DFT results

crystal; case; method; remark; result
Al(CH3CH(CH2)CH3)2(Me-amd) adsorbed on Al-terminated θ-CuAl2(001); Me-amd: N,N'-dimethylacetamidinate; rev-vdW-DF2; -; "nearest-neighbour N_ads–Al_surf distance 1.96 Å; nearest-neighbour C_ads–Al_surf distance 2.12 Å; r_max(Al–C), adsorbate-internal bonds 2.52 Å; maximum C-C bond length within the adsorbate 1.54 Å; d(Al–N) in the adsorbate 1.99 Å; r_max(C–N), adsorbate-internal bonds 1.54 Å"
HNEtMe adsorbed on amorphous Al2O3 with 7.2 OH per nm²; associative (non-dissociative) adsorption at 0.90 nm⁻²; r²SCAN+rVV10; "one small patch, and a learned potential made the glass; the surface is metastable, as it has a lower form"; "shortest interfacial N-Al bond, adsorbate N to substrate Al 2.04 Å; largest C-N bond length change upon adsorption 0.039 Å; largest C-H bond length change upon adsorption -0.015 Å"
Al(N(CH3)2)3Br surface species on the (Al,Sc)-terminated Al3Sc(111) facet; -; rev-vdW-DF2; -; "nearest-neighbour N_ads–Al_surf distance 2.11 Å; d(Al–Br) in the adsorbate 2.32 Å; d(Al–N) in the adsorbate 1.93 Å; d(C–N) in the adsorbate 1.49 Å"
N atom adsorbed on the clean Al(111) surface; surface coverage 0.91 /nm²; vdW-DF2; -; shortest interfacial N-Al bond, adsorbate N to substrate Al 1.85 Å
surface-bound CH3N on aluminum-terminated Al3Ti(110); -; rev-vdW-DF2; -; "nearest-neighbour N_ads–Al_surf distance 1.87 Å; nearest-neighbour N_ads–Ti_surf distance 2.25 Å; d(C–H) in the adsorbate 1.10 Å; d(C–N) in the adsorbate 1.48 Å"
N(CH3)3 adsorbed on Al-terminated γ-TiAl(110); -; rev-vdW-DF2; -; "nearest-neighbour N_ads–Al_surf distance 2.20 Å; d(C–N) in the adsorbate 1.48 Å"
NH3 adsorbed on bare NiAl(110); coverage 1.08 per nm², intact; r²SCAN+rVV10; -; "shortest interfacial N-Al bond, adsorbate N to substrate Al 2.07 Å; largest N-H bond length change upon adsorption 0.005 Å"
surface-bound HN(CH3)2 on aluminum-terminated RuAl(100); -; rev-vdW-DF2; -; "nearest-neighbour N_ads–Al_surf distance 2.14 Å; d(C–N) in the adsorbate 1.48 Å"
CH3NH on the mixed aluminum/cobalt-terminated CoAl (110) surface; -; rev-vdW-DF2; -; "nearest-neighbour N_ads–Al_surf distance 1.94 Å; nearest-neighbour N_ads–Co_surf distance 2.02 Å; r_max(C–H), adsorbate-internal bonds 1.11 Å; d(C–N) in the adsorbate 1.48 Å; d(N–H) in the adsorbate 1.03 Å"
CH3NH on the mixed aluminum/iridium-terminated IrAl (110) surface; -; rev-vdW-DF2; -; "nearest-neighbour N_ads–Al_surf distance 1.95 Å; nearest-neighbour N_ads–Ir_surf distance 2.20 Å; d(C–H) in the adsorbate 1.10 Å; d(C–N) in the adsorbate 1.47 Å; d(N–H) in the adsorbate 1.02 Å"